Computed values

r2SCAN meta-GGA run on Li1 O6 Ta1 Te1 (#163) finished: average volume per atom = 12.4 Å3/atom
r2SCAN+rVV10 run on Hg2Cd2TeSe3 (C2) finished: average volume per atom = 30.1 Å3/atom
r2SCAN meta-GGA run on As1 Ge1 Ni2 (#187) finished: average volume per atom = 13.9 Å3/atom
r2SCAN+rVV10 run on Ba6Cd2As2S5 (R-3m) finished: average volume per atom = 30.8 Å3/atom
r2SCAN meta-GGA run on Sr2GeO4 (Pnma) finished: average volume per atom = 14.9 Å3/atom
r2SCAN meta-GGA run on Ir18 Si1 Ti17 (#123) finished: average volume per atom = 14.7 Å3/atom
r2SCAN meta-GGA run on Ga1 Ir1 La1 (#62) finished: average volume per atom = 20.8 Å3/atom
HSE06 hybrid DFT run on Mg3ZnO4 (I-43m) finished: average volume per atom = 9.4 Å3/atom